DFT results

We ran r2SCAN+U on Mg2MnF6 (P-31m) (remark: the magnetic order is undecided) and found that its net moment is 0.00 μB/atom.